HSE12s+SOC gives orthorhombic Ge1 Si3 Sr4 in Pmm2 a calculated band gap of 0.00 eV.
PBEsol+D3 predicts that cubic Mg3 S4 Zn1 in P-43m has a calculated band gap of 2.95 eV.
LAK predicts that monoclinic Ag2 Al1 In1 Se4 in Pm (1/1 superlattice) has a calculated band gap of 0.00 eV.
WC predicts that D023 TiAl3 in I4/mmm has a calculated band gap of 0.00 eV. Experiment gives TiAl3 (phase not stated) a band gap of 0 eV (metallic, no gap).
r²SCAN gives monoclinic Ge1 Si1 W1 Zr2 in P2/m (4/4 superlattice) a calculated band gap of 0.00 eV.
HISS predicts that orthorhombic Mo1 Pt1 Si1 in Pnma has a calculated band gap of 0.00 eV.
WC predicts that HgGeS in Pmmn has a calculated band gap of 0.00 eV.
optPBE-vdW gives orthorhombic Ag1 Cs1 F5 K1 in Pmmm (3/3 superlattice) a calculated band gap of 0.00 eV.
LDA predicts that RbKH2S2O6 in P1 (1 + 1 superlattice) has a calculated band gap of 4.72 eV.
HSE06 gives a free-standing 2D crystal of Mn2 S1 Se2 (two monolayers stacked with a 180° twist, selenium above selenium) a calculated band gap of 0.00 eV.
PBEsol+DMFT gives LuNbCo4 in F-43m a calculated band gap of 0.00 eV.
SOGGA gives monoclinic Ge1 Na4 O6 Si1 in Cm (1/1 superlattice) a calculated band gap of 3.34 eV.